V₂OF₅ in P1; r2SCAN+U shifted to the HSE06 gap; refractive index at long wavelengths: 1.81; electronic permittivity: 3.27; refractive index at 589 nm: 1.90; birefringence at long wavelengths: 0.070; birefringence at 589 nm: 0.080; Abbe number: 8.9
TaCoLaBaO₆ in Cm; r2SCAN+U; quadrupole coupling size (La): 36.5 MHz; highest NQR line (La): 7.73 MHz; field gradient Vzz (Co): 9.95 ×10²¹ V/m²; field gradient's asymmetry (Co): 0.04; quadrupole coupling size (Co): 101 MHz; highest NQR line (Co): 21.7 MHz
BiSrSb in P2₁/m; r2SCAN+rVV10; volume: 32.6 Å³/atom
CdTl₂RbCl₅ in Immm; r2SCAN+rVV10; mean electron effective mass: 0.39 m_e
Nd₃SbO₇ in Cmcm; r2SCAN (remark: 4f levels left out); energy above hull: 0.0 meV/atom; density: 7.00 g/cm³; formation energy with spin-orbit coupling: -3.092 eV/atom
Al₇Pd₂Y₂La in R-3m; r2SCAN; unscreened plasma energy of free electrons: 4.03 eV; least unscreened plasma energy over polarisations: 3.13 eV; lowest plasmon: 14.27 eV; sunlight absorbed by an opaque piece: 43 %; daylight through a 10 nm film: 22 %; width of hyperbolic range: 0.00 eV
AlOsFeTa in F-43m; r2SCAN; mean Bader charge (Ta): 1.34 e; mean Bader charge (Fe): -0.60 e; mean Bader charge (Os): -2.77 e; mean Bader charge (Al): 2.04 e
AlGa₄Ag₃Ba₂ in P-4m2; r2SCAN; colour CIELAB (L*): 80; colour CIELAB (a*): 4; colour CIELAB (b*): 7; colour CIELAB (C*): 8